Calculated properties

We ran B3LYP-D4/C-PCM on the second transition state in the aqueous cleavage of the Si-F bond of Si(OH)3-F by water (2 further explicit waters, in pure water, associative path; at this point: 2 H transfers) and found that its Si-F distance (bond to the leaving group) is 1.733 Å and its magnitude of the imaginary frequency is 491 cm-1.
We ran B3LYP-D4/C-PCM on the intermediate in the aqueous cleavage of the Si-F bond of Si(OH)3-F by OH⁻ (1 further explicit water, etchant at 1 mol/L, associative path; at this point: adduct) and found that its Si-F distance (bond to the leaving group) is 1.776 Å.